Calculated properties

crystal; space group; system; functional; remark; result; lab value
PtTe; R3̄m; ultrathin sheet, number of layers: 1; rev-vdW-DF2; -; DOS near E_F (about ±0.2 eV) 0.602 states/eV per atom; -
ordered Ge₀.₇₅Si₀.₂₅; R3m; (112̄0) face, d_slab = 7.9 Å, hydrogen termination; HSE06@PBE; -; E_vac − E_VBM 4.8 eV; -
tetragonal tungsten disilicide; I4/mmm; (101) face, d_slab = 6.0 Å; GGA-PBE; -; calculated electronic band gap 0.0 eV; WSi2 (hexagonal, P6222): band gap = 0.4 eV (film, resistivity vs temperature)
InGaAlAs₃; Imm2; (010) face, d_slab = 6.2 Å; GGA-PBE; -; E_vac − E_VBM 5.0 eV; -
Cs₂PbSnBr₆; Fm3̄m; -; r²SCAN; -; "lattice parameter a 11.76 angstrom; calculated density 4.370 g/cc; average nearest-neighbor distance 3.167 angstrom; mean Br–neighbor distance (2 nearest neighbors) 2.941 angstrom"; -
ordered Sc₀.₆₂₅In₀.₃₇₅N; Cmm2; -; GGA-PBEsol; -; "calculated density 6.031 g/cc; average nearest-neighbor distance 2.227 angstrom; lattice parameter a 6.444 angstrom; lattice constant b 9.082 angstrom; c-axis length 6.410 angstrom; mean In–neighbor distance (6 nearest neighbors) 2.312 angstrom"; -
Mg₈TeS₃Se₄; R3̄m; -; PET-OMAD-S (machine-learned potential); -; E_form -1.3 eV atom⁻¹; -
Ga₃PSb₂; Imm2; (010) face, d_slab = 19.0 Å; HSE; doubtful: the step to a band edge, which was taken from another method's bands, may not hold here; E_vac − E_VBM 4.9 eV; -
GaAlAs2; P1; -; HSE; -; "calculated maximum bandgap in the neighbourhood of the Fermi energy 2.081 eV; calculated ε(lowest unoccupied) − ε(highest occupied) 2.081 eV"; -
ZrNiGe₂; Pmn2₁; (100) face, d_slab = 5.9 Å; RPBE; -; vacuum work function 4.0 eV; -
BaSrTiZrO₆; Pmmm; -; GGA-PBEsol; -; cell volume per atom 13 Å³ per atom; -
Cd₃HgZn₂Se₆; P3m1; V_{Se}⁰ defect (site 3 of 6), 36-atom supercell; GGA-PBE; -; calculated ε(lowest unoccupied) − ε(highest occupied) 0.126 eV; -